DFT results

Pd9AgSb2 in P4/mmm; r2SCAN; small-sphere absorption in water over the 400–700 nm range: 15 μm²/μm³; small-sphere absorption in water over the 700–1350 nm range: 3.1 μm²/μm³
monoclinic CaRhSi4 in C2/m; r2SCAN; small-sphere absorption in water over the 400–700 nm range: 13 μm²/μm³; small-sphere absorption in water over the 700–1350 nm range: 5.0 μm²/μm³
tetragonal Cu2Au4Zn in I4/mmm; r2SCAN; small-sphere absorption in water over the 400–700 nm range: 26 μm²/μm³; small-sphere absorption in water over the 700–1350 nm range: 2.0 μm²/μm³
hexagonal ordered BaPdSb0.5As0.5 in P-6m2; r²SCAN+rVV10; small-sphere absorption in water over the 400–700 nm range: 30 μm²/μm³; small-sphere absorption in water over the 700–1350 nm range: 7.3 μm²/μm³
Sr2NiZn3 in Pmm2; r2SCAN; small-sphere absorption in water over the 400–700 nm range: 25 μm²/μm³; small-sphere absorption in water over the 700–1350 nm range: 7.3 μm²/μm³
TiRhPtCu in F-43m; r2SCAN; small-sphere absorption in water over the 400–700 nm range: 8.8 μm²/μm³; small-sphere absorption in water over the 700–1350 nm range: 4.7 μm²/μm³
YZrRuIr in F-43m; r2SCAN; small-sphere absorption in water over the 400–700 nm range: 16 μm²/μm³; small-sphere absorption in water over the 700–1350 nm range: 4.6 μm²/μm³
YAl2Ge in P4/mmm; r2SCAN; small-sphere absorption in water over the 400–700 nm range: 11 μm²/μm³; small-sphere absorption in water over the 700–1350 nm range: 3.7 μm²/μm³
monoclinic Ba2MgPd2 in C2/m; r2SCAN; small-sphere absorption in water over the 400–700 nm range: 24 μm²/μm³; small-sphere absorption in water over the 700–1350 nm range: 8.5 μm²/μm³
hexagonal SrNiSb in P-6m2; r²SCAN+rVV10; small-sphere absorption in water over the 400–700 nm range: 29 μm²/μm³; small-sphere absorption in water over the 700–1350 nm range: 7.6 μm²/μm³
orthorhombic TiCuAu2 in Pmmn; r2SCAN; small-sphere absorption in water over the 400–700 nm range: 14 μm²/μm³; small-sphere absorption in water over the 700–1350 nm range: 5.4 μm²/μm³
orthorhombic LaCuGa2Si in Imm2; r2SCAN; small-sphere absorption in water over the 400–700 nm range: 12 μm²/μm³; small-sphere absorption in water over the 700–1350 nm range: 4.8 μm²/μm³
hexagonal Mg3Ir3Ga2B in P-62m; r2SCAN; small-sphere absorption in water over the 400–700 nm range: 12 μm²/μm³; small-sphere absorption in water over the 700–1350 nm range: 6.3 μm²/μm³
SrLaAl4 in F-43m; r2SCAN; small-sphere absorption in water over the 400–700 nm range: 15 μm²/μm³; small-sphere absorption in water over the 700–1350 nm range: 4.5 μm²/μm³
ZrPdZn11 in C2/m; r2SCAN; small-sphere absorption in water over the 400–700 nm range: 13 μm²/μm³; small-sphere absorption in water over the 700–1350 nm range: 4.5 μm²/μm³
hexagonal YIrBi in P-62m; r2SCAN; small-sphere absorption in water over the 400–700 nm range: 10 μm²/μm³; small-sphere absorption in water over the 700–1350 nm range: 5.1 μm²/μm³